DFT results

| crystal | space group | theory | lowest optical-branch frequency at the BZ center (negative for an imaginary mode) [cm^-1] | directionally averaged lattice thermal conductivity κL at room temperature [W/m·K] | lattice contribution to the thermal conductivity normal to the c axis at room temperature [W/m·K] | average lattice thermal conductivity of the isotopically pure crystal at room temperature [W/m·K] |
|---|---|---|---|---|---|---|
| rhombohedral Hg7S2Se3Te2 | No. 160 | DFT-PBEsol | 12.84 | 0.525 | 0.512 | 0.526 |